First-principles data

compound; case; functional; remark; ionization potential [eV]
GaS; neutral Ga-site vacancy in a sheet, 36-atom simulation cell; PBE; doubtful; 6.15